Computed values

HSE06 gives rubidium(I) oxide (R3̄m) (remark: doubtful: it includes the strain energy of another functional's geometry) an E − E(Fm3̄m) of 19.08 meV/atom.
PET-OMAD-S (machine-learned potential) gives HfGe (Cmcm) an E − E(Fm3̄m) of -36.91 meV/atom.
MACE-MPA-0 (machine-learned potential) predicts that zirconium monogermanide (P6₃/mmc) (remark: doubtful: it relaxed to a cell whose proportions differ from the given one's by over 8%) has an E − E(Fm3̄m) of 150.8 meV/atom.
PBEsol+D3(BJ) predicts that Sr₂AuP (R3̄m) has an E − E(Fm3̄m) of 123.3 meV/atom.